crystal & symmetry & theory & atomic volume [A^3/atom] \\
\hline
Al3Rh2Gd & P6/mmm, No. 191 & r2SCAN & 17 \\